First-principles data

According to transition-state theory on optB88-vdW//r2SCAN+rVV10, the reaction Hf(NEtMe)4 → HfC12H32N4(H)* (in which the surface's O-H bond parts, with what it took from the surface in brackets; Hf(NEtMe)4 = tetrakis(ethylmethylamido)hafnium) at a full inhibitor layer of butylphosphonic acid (bound by BuPO3H2 + OH* → PC4H10O3* + H2O; 3.3 per nm²), less one molecule per cell, on amorphous HfO₂ with 6.7 OH/nm² (1.19 nm² supercell, gas pressure 10 Pa) (remark: not checked against measurements; from a constrained structure, not a true saddle; one patch of a glass that a learned potential made; the product can fall back, so it assumes a further step that takes 1 s; with estimated vibrations) has a log10 of the net rate per site in s⁻¹ at 150 °C, ignoring competing reactions of 3.6, a log10 of the net rate per site in s⁻¹ at 250 °C, ignoring competing reactions of 2.4 and a log10 of the net rate per site in s⁻¹ at 350 °C, ignoring competing reactions of -0.7.